DFT results

At the hybrid DFT (HSE06) level, ordered SrSe0.8Te0.2 in I4/m shows a calculated smallest direct gap of 3.260 eV, a hole mass (harmonic mean over directions) of 0.428 m_e, a shear modulus (Hill average) of 27.13 GPa, a Young's modulus (Hill average) of 66.78 GPa, an elastic constant C11 of 87.78 GPa and an elastic constant C12 of 21.97 GPa.

At the hybrid DFT (HSE06) level, ScInAlN3 in P3m1 (+2% biaxial strain in the (0001) plane) shows a calculated smallest direct gap of 3.445 eV, an energy relative to the unstrained cell of 13.11 meV/atom and a mean in-plane stress, positive in tension of 9.798 GPa.

According to HSEsol, ordered In0.4Ga0.6P0.2As0.8 in R3m has a calculated smallest direct gap of 0.851 eV and a hole mass (harmonic mean over directions) of 0.148 m_e.

At the DD-r2SCANH level, Ba2SH2 in P-3m1 (at 6 GPa) shows a calculated smallest direct gap of 3.906 eV.

At the HSE06+D3(BJ) level, monoclinic As2Se3 shows a calculated smallest direct gap of 2.016 eV. Experimentally, As2Se3 (phase not stated) has a smallest direct gap of 2.0 eV (single crystal, 300 K, optical absorption).

At the hybrid DFT (HSE06) level, wolframite-type ScTaO4 in P2/c (-3% uniaxial strain along [010], other dimensions held) shows a calculated smallest direct gap of 5.890 eV, an energy relative to the unstrained cell of 9.186 meV/atom and a uniaxial stress, positive in tension of -8.528 GPa.

According to DFT (PBEsol), chalcopyrite CuBSe2 in I-42d has a calculated smallest direct gap of 1.353 eV.

At the M05-2X level, Se5S3 in P1 (at 8 GPa) shows a calculated smallest direct gap of 4.192 eV.